## strontium hafnate (R-3c, #167), Hf-site vanadium, 1 in 6
DFT-HSE06 results
substitution energy: 3.2 eV

## BaZn3Ga4 (P4/mmm, #123), Ga-site Ge (Ge_{Ga}), 1 in 16
DFT-HSE06 results
remark: doubtful: it includes the strain energy of another functional's geometry
substitution energy: 0.1 eV

## CuNiIrS4 (Imma), Mn substituting for Ni, 1 in 4
PET-OMat-S (machine-learned potential) results
substitution energy: -0.9 eV

## Sc4Sb2AsTe (P2/m, #10), As-site Co (Co_{As}), 1 in 4
SevenNet-l3i5 (machine-learned potential) results
substitution energy: 3.3 eV

## scheelite-type zirconium germanate, Ge-site Ag (Ag_{Ge}), 1 in 4
MS2 results
remark: doubtful: it includes the strain energy of another functional's geometry
substitution energy: 7.0 eV

## HfRuGe (Cc, #9), Ge-site Bi (Bi_{Ge}) (next to 3 Hf and 6 Ru), 1 in 12
r2SCAN+SOC results
remark: doubtful: it includes the strain energy of another functional's geometry
substitution energy: 2.5 eV

## LuH3 (P-3c1), Zr substituting for Lu, 1 in 6
r2SCAN+D3(BJ)-ATM+SOC results
substitution energy: 1.0 eV

## CsMg2Zn2As3 (P-4m2, #115), Cs-site Sr (Sr_{Cs}), 1 in 4
SOGGA11 results
substitution energy: -0.1 eV

## ScAgGa (P31m, #157), Ag-site Au (Au_{Ag}) (next to 3 Ga and 6 Sc), 1 in 9
DFT-r2SCAN results
substitution energy: -1.2 eV

## La2Pt3InGa4 (C222, #21), Ga-site Pb (Pb_{Ga}) (site 1 of 3), 1 in 12
rMS-RPBEl results
remark: doubtful: it includes the strain energy of another functional's geometry
substitution energy: 1.3 eV

## Sb2AsS2 (C2/m, #12), Sb-site Al (Al_{Sb}) (3-fold site), 1 in 12
PET-MAD-S 1.6+D3(BJ) (machine-learned potential) results
substitution energy: -0.3 eV

## Pt5S2Se3Te5 (P3m1), Bi substituting for Te (site 4 of 5), 1 in 15
r2SCAN+D3(BJ) results
substitution energy: 0.0 eV

## Sc2FeCo3 (R-3m, #166), Sc-site Hf (Hf_{Sc}), 1 in 8
DFT-PBEsol results
substitution energy: -0.1 eV

## CoAl11 (P-3m1, #164), Co-site Ni (Ni_{Co}), 1 in 4
MACE-MPA-0 (machine-learned potential) results
substitution energy: -0.2 eV

## manganese dicyanamide (P42/mnm, #136), N-site P (P_{N}) (next to 1 C), 1 in 24
r2SCAN+rVV10 results
remark: not the ground state
substitution energy: 1.5 eV

## IrCoPt (I4mm), Au substituting for Ir, 1 in 18
r2SCAN+rVV10 results
remark: doubtful: it includes the strain energy of another functional's geometry
substitution energy: 0.3 eV